Calculated properties

We ran r2SCAN+U on MgV2O2F6 [No. 1] and found that its first-order pressure coefficient of the electronic gap is -35.0 meV/GPa, its calculated bandgap volume deformation potential α_V is 1.27 eV, its calculated dE_g^dir/d ln V is 1.44 eV, its relative change in magnetic moment per unit volumetric strain, (dM/M)/(dV/V) is 0.13 and its bulk modulus B is 36.2 GPa. We ran r2SCAN on SnGeO4 [No. 65] and found that its first-order pressure coefficient of the electronic gap is 52.3 meV/GPa, its calculated bandgap volume deformation potential α_V is -11.8 eV, its calculated dE_g^dir/d ln V is -11.8 eV and its bulk modulus B is 226 GPa. We ran r2SCAN on Ba3YRhO6 [No. 167] and found that its first-order pressure coefficient of the electronic gap is 15.4 meV/GPa, its calculated bandgap volume deformation potential α_V is -1.68 eV, its calculated dE_g^dir/d ln V is -1.88 eV and its bulk modulus B is 109 GPa. We ran r2SCAN+U on Bi2ZnFeO6 [No. 146] and found that its first-order pressure coefficient of the electronic gap is -8.0 meV/GPa, its calculated bandgap volume deformation potential α_V is 0.89 eV, its calculated dE_g^dir/d ln V is 1.10 eV, its relative change in magnetic moment per unit volumetric strain, (dM/M)/(dV/V) is 0.10 and its bulk modulus B is 112 GPa.